First-principles data

| Compound | Space group | System | Theory | Remark | Resistivity ρ at 300 K [micro-ohm cm] |
|---|---|---|---|---|---|
| ordered CuS0.5Te0.5 | No. 115 | - | PBEsol | - | 24.3 |
| Ti3Ir2NiZnAl2 | No. 38 | - | PBEsol | doubtful | 135.3 |
| HfZr2O | No. 65 | in the unit cell of HfTi2O | r2SCAN | - | 12.1 |
| AgTi | No. 187 | - | r2SCAN | - | 69.8 |
| NbTi2MoB4 | Amm2 | - | PBEsol | - | 15.3 |
| TaNbW2 | P2/m | - | PBEsol | - | 6.0 |
| V6PtCd | No. 200 | in the unit cell of V6PtIn | r2SCAN | doubtful | 145.0 |
| TiNbP2 | R3m | on the lattice of ScNbP2 | PBEsol | - | 48.3 |
| La3SnO | Pm-3m | - | PBEsol | - | 31.7 |
| Zr2GaN | No. 194 | in the unit cell of Ti2GaN | r2SCAN | - | 20.2 |
| BaMgAgGe2 | No. 119 | - | PBEsol | - | 18.1 |
| Hf2ZrTiSi2 | No. 42 | - | PBEsol | - | 24.1 |
| Mg3Y2Sc | No. 123 | - | r2SCAN | - | 34.8 |
| W2Nb | No. 65 | - | PBEsol | - | 3.9 |
| B4N3As | P3m1 | +2.4% biaxial strain in the (0001) plane, other dimensions held | PBEsol | - | 70.3 |
| BaSrCuGe | R3m | - | r2SCAN | - | 58.6 |
| LaYGe2 | No. 38 | - | PBEsol | - | 49.7 |
| Sc4SiGeS2 | No. 119 | - | PBEsol | - | 23.3 |
| Ta2NbSi6 | No. 21 | - | r2SCAN | - | 30.7 |
| BeTa | No. 63 | in the unit cell of BeZr | r2SCAN | - | 67.7 |
| Rh3Pt | No. 65 | - | PBEsol | - | 5.8 |
| TiMoCN | No. 157 | - | PBEsol | - | 93.8 |
| CaAlIn5 | No. 123 | - | r2SCAN | - | 15.7 |
| ZrV2C2 | No. 71 | in the unit cell of ZrTa2C2 | r2SCAN | - | 28.3 |